{"compound": "Sr3SeO6", "space_group": "P2_1/c, no. 14", "method": "r²SCAN", "me* (DOS) [m₀]": 0.87, "effective conduction band density of states (300 K) [per cm³]": 2e+19, "splitting between the lowest and second-lowest conduction bands [eV]": 0.00, "mh* [m₀]": 9.7, "DOS effective mass m*_DOS (holes) [m₀]": 13, "effective valence band density of states (300 K) [per cm³]": 1.2e+21}
{"compound": "C17H14Cl2O4", "space_group": "P-1, no. 2", "method": "r²SCAN+rVV10", "me* (DOS) [m₀]": 7.6, "effective conduction band density of states (300 K) [per cm³]": 5.3e+20, "splitting between the lowest and second-lowest conduction bands [eV]": 0.04, "mh* [m₀]": 29, "DOS effective mass m*_DOS (holes) [m₀]": 11, "effective valence band density of states (300 K) [per cm³]": 9.5e+20}
{"compound": "Ba2BiAlS5", "space_group": "Pnma, no. 62", "method": "r²SCAN+rVV10", "me* (DOS) [m₀]": 1.6, "effective conduction band density of states (300 K) [per cm³]": 4.9e+19, "splitting between the lowest and second-lowest conduction bands [eV]": 0.00, "mh* [m₀]": 3.3, "DOS effective mass m*_DOS (holes) [m₀]": 5.4, "effective valence band density of states (300 K) [per cm³]": 3.2e+20}
{"compound": "CaCuF4", "space_group": "Pnc2, no. 30", "method": "r²SCAN", "me* (DOS) [m₀]": 2.8, "effective conduction band density of states (300 K) [per cm³]": 1.2e+20, "energy of the next same-spin conduction band above the lowest conduction band [eV]": 0.21, "energy of the opposite-spin conduction band minimum above the CBM [eV]": 3.59, "mh* [m₀]": 4.4, "DOS effective mass m*_DOS (holes) [m₀]": 5.0}
{"compound": "RbCuMoBr6", "space_group": "C2, no. 5", "method": "r²SCAN+U+rVV10", "me* (DOS) [m₀]": 15, "effective conduction band density of states (300 K) [per cm³]": 1.4e+21, "energy of the next same-spin conduction band above the lowest conduction band [eV]": 2.35, "mh* [m₀]": 19, "DOS effective mass m*_DOS (holes) [m₀]": 12, "effective valence band density of states (300 K) [per cm³]": 9.9e+20}
{"compound": "BaScO(AsO4)", "space_group": "C2/c, no. 15", "method": "r²SCAN", "me* (DOS) [m₀]": 0.55, "effective conduction band density of states (300 K) [per cm³]": 1e+19, "splitting between the lowest and second-lowest conduction bands [eV]": 1.11, "mh* [m₀]": 1.5, "DOS effective mass m*_DOS (holes) [m₀]": 9.8, "effective valence band density of states (300 K) [per cm³]": 7.7e+20}
{"compound": "CaLa2Se4", "space_group": "I-42d", "method": "r²SCAN+rVV10", "me* (DOS) [m₀]": 0.68, "effective conduction band density of states (300 K) [per cm³]": 1.4e+19, "splitting between the lowest and second-lowest conduction bands [eV]": 0.04, "mh* [m₀]": 0.86, "DOS effective mass m*_DOS (holes) [m₀]": 2.0, "effective valence band density of states (300 K) [per cm³]": 6.9e+19}
{"compound": "Sm2EuBeO5", "space_group": "P2_1/c, no. 14", "method": "r²SCAN", "me* (DOS) [m₀]": 0.55, "effective conduction band density of states (300 K) [per cm³]": 1e+19, "energy of the next same-spin conduction band above the lowest conduction band [eV]": 0.43, "energy of the opposite-spin conduction band minimum above the CBM [eV]": 0.26, "DOS effective mass m*_DOS (holes) [m₀]": 23, "effective valence band density of states (300 K) [per cm³]": 2.8e+21}
{"compound": "Sc2Se3", "space_group": "P-31c, no. 163", "method": "r²SCAN", "me* (DOS) [m₀]": 2.9, "effective conduction band density of states (300 K) [per cm³]": 1.2e+20, "splitting between the lowest and second-lowest conduction bands [eV]": 0.00, "mh* [m₀]": 0.50, "DOS effective mass m*_DOS (holes) [m₀]": 0.87, "effective valence band density of states (300 K) [per cm³]": 2e+19}
{"compound": "Li2Fe(CO3)(PO4)", "space_group": "P-1, no. 2", "method": "r²SCAN+U", "me* (DOS) [m₀]": 28, "effective conduction band density of states (300 K) [per cm³]": 3.7e+21, "energy of the next same-spin conduction band above the lowest conduction band [eV]": 0.03, "mh* [m₀]": 33, "DOS effective mass m*_DOS (holes) [m₀]": 14, "effective valence band density of states (300 K) [per cm³]": 1.3e+21}
{"compound": "Sr3Er2UAs6", "space_group": "C2/m, no. 12", "method": "r²SCAN+rVV10", "me* (DOS) [m₀]": 13, "effective conduction band density of states (300 K) [per cm³]": 1.2e+21, "splitting between the lowest and second-lowest conduction bands [eV]": 0.17, "mh* [m₀]": 1.4, "DOS effective mass m*_DOS (holes) [m₀]": 3.7, "effective valence band density of states (300 K) [per cm³]": 1.8e+20}
{"compound": "LaAlS3", "space_group": "P21/c", "method": "r²SCAN", "me* (DOS) [m₀]": 1.5, "effective conduction band density of states (300 K) [per cm³]": 4.5e+19, "splitting between the lowest and second-lowest conduction bands [eV]": 0.78, "mh* [m₀]": 2.0, "DOS effective mass m*_DOS (holes) [m₀]": 3.4, "effective valence band density of states (300 K) [per cm³]": 1.6e+20}
{"compound": "C6H18Cl2N18NiO4", "space_group": "P3, no. 143", "method": "r²SCAN+rVV10", "me* (DOS) [m₀]": 20, "effective conduction band density of states (300 K) [per cm³]": 2.3e+21, "energy of the next same-spin conduction band above the lowest conduction band [eV]": 0.00, "energy of the opposite-spin conduction band minimum above the CBM [eV]": 0.94, "DOS effective mass m*_DOS (holes) [m₀]": 16, "effective valence band density of states (300 K) [per cm³]": 1.7e+21}
{"compound": "TlMnTiCl6", "space_group": "Cc, no. 9", "method": "r²SCAN+U+rVV10", "me* (DOS) [m₀]": 4.3, "effective conduction band density of states (300 K) [per cm³]": 2.3e+20, "energy of the next same-spin conduction band above the lowest conduction band [eV]": 0.00, "energy of the opposite-spin conduction band minimum above the CBM [eV]": 0.63, "mh* [m₀]": 10, "DOS effective mass m*_DOS (holes) [m₀]": 7.7}
{"compound": "NbOTe4Cl4", "space_group": "P-1, no. 2", "method": "r²SCAN+rVV10", "me* (DOS) [m₀]": 1.3, "effective conduction band density of states (300 K) [per cm³]": 3.8e+19, "splitting between the lowest and second-lowest conduction bands [eV]": 0.02, "mh* [m₀]": 4.8, "DOS effective mass m*_DOS (holes) [m₀]": 5.9, "effective valence band density of states (300 K) [per cm³]": 3.6e+20}
{"compound": "Li2SO4·H2O", "space_group": "P2_1, no. 4", "method": "r²SCAN", "me* (DOS) [m₀]": 0.62, "effective conduction band density of states (300 K) [per cm³]": 1.2e+19, "splitting between the lowest and second-lowest conduction bands [eV]": 1.96, "mh* [m₀]": 29, "DOS effective mass m*_DOS (holes) [m₀]": 23, "effective valence band density of states (300 K) [per cm³]": 2.9e+21}